B3PW91 gives InAlSb$_{2}$ (space group No. 160) (-1.5% biaxial strain in the (0001) plane) a calculated lowest direct band-gap energy E$_{dir}$ of 1.410 eV.
MS0 predicts that InAl$_{4}$P$_{5}$ (space group No. 160) has a calculated lowest direct band-gap energy E$_{dir}$ of 2.693 eV.
revPBE0 predicts that KBa$_{2}$BiO$_{5}$ (space group No. 71) has a calculated lowest direct band-gap energy E$_{dir}$ of 3.735 eV.
HSE06 predicts that MoWSe$_{6}$ (space group No. 85) has a calculated lowest direct band-gap energy E$_{dir}$ of 1.322 eV.
TASK gives TeSe$_{2}$ (space group No. 5) (-2% uniaxial strain along [010]) a calculated lowest direct band-gap energy E$_{dir}$ of 1.645 eV.
DD-RSH-CAM+SOC gives CsTlCu2Br3Cl (space group P1) (+2.4% biaxial strain in the (001) plane, other dimensions held) a calculated lowest direct band-gap energy E$_{dir}$ of 5.273 eV.
r²SCAN predicts that Sr$_{2}$AuSb (space group No. 225) has a calculated lowest direct band-gap energy E$_{dir}$ of 1.051 eV.
r²SCAN gives Cd$_{5}$SSe$_{3}$Te (space group No. 160) a calculated lowest direct band-gap energy E$_{dir}$ of 0.404 eV.